heavily magnesium-doped GaN (P63mc, 6.25% of the gallium replaced, 2.7×10²¹ dopant atoms/cm³), periodic charge-neutral doping, pristine r2SCAN lattice constants, SOC not included by TASK on r²SCAN geometries (remark: not checked against measurements) => spectral weight kept by the unfolded band (at the Fermi surface) 70 %, share of the band on Mg (at the Fermi surface) 1.6 %, share of the band on the replaced atom before doping (at the Fermi surface) 1.5 %
the gas-phase dissociative ionization e⁻ + Sn(vinyl)3 → Sn(vinyl)2 + C2H3⁺ + 2 e⁻ by r²SCAN-D4//ωB97X-D3(BJ) (remark: not checked against measurements) => thermochemical threshold energy at 0 K 10.55 eV
elementary step *NO → *N + *O on the Si-terminated tetragonal WSi<sub>2</sub>(112) surface by optB88-vdW//rev-vdW-DF2 (remark: the same calculation in rev-vdW-DF2 missed its lab check; the surface itself rearranges) => activation barrier from the adsorbed reactant 0.15 eV
cubic W in Im-3m, #229, randomly located carbon interstitial defects (C_i), concentration of 3.0 per 100 host sites by r²SCAN on PBEsol geometries => rough share of the projected density of states at the Fermi level (on W) 99 %, rough share of the projected density of states at the Fermi level (on C) 1 %
Ga-doped rocksalt Al<sub>0.67</sub>Sc<sub>0.33</sub>N with 33.3% of the cation sites substituted, unstressed, disorder represented by a single Sc<sub>16</sub>Al<sub>16</sub>Ga<sub>16</sub>N<sub>48</sub> quasirandom cell by r²SCAN+rVV10 => mean Bader charge of Ga 1.71 e, mean Bader charge of Sc 1.91 e, mean Bader charge of Al 2.52 e, mean Bader charge of N -2.04 e
K4Au7Ge2 in R-3m, r2SCAN structure by PBEsol => ballistic conductance per area (across the (0001) plane) 0.230 ×10¹⁵ S/m², ballistic conductance per area (across the (10-10) plane) 0.164 ×10¹⁵ S/m², ballistic conductance per area (across the (11-20) plane) 0.162 ×10¹⁵ S/m², ballistic conductance per area (across the (10-11) plane) 0.168 ×10¹⁵ S/m²
TiN in Fm-3m, interstitial O, under 1 bar of O2, if no compound forms by PBEsol on rescaled r²SCAN geometries (remark: not checked against measurements) => log10 of the solubility in O atoms per host atom (100 °C) -35.7, log10 of the solubility in O atoms per host atom (400 °C) -22.1, log10 of the solubility in O atoms per host atom (800 °C) -15.7
cubic CoSi in P2<sub>1</sub>3, #198, V_Co–F complex, F coordinated by 1 Si by r2SCAN (remark: not checked against measurements) => binding energy of interstitial F to the vacancy (positive if they attract, without zero-point energy) 2.90 eV, binding energy of interstitial F to the vacancy (positive if they attract, with zero-point energy) 2.92 eV